Computed values

Within DFT (PBEsol), randomly placed Si atoms on V sites in VSi2 (P6222) (12.2 per 100 lattice sites, or 37% of the V sites) (remark: the lattice partly rebuilt itself on relaxing; not fully relaxed) is found to have a minimum interatomic distance r_min for V-V pairs of 3.02 Å, a minimum V–Si nearest-neighbor distance of 2.37 Å and a minimum interatomic distance r_min for Si-Si pairs of 2.29 Å.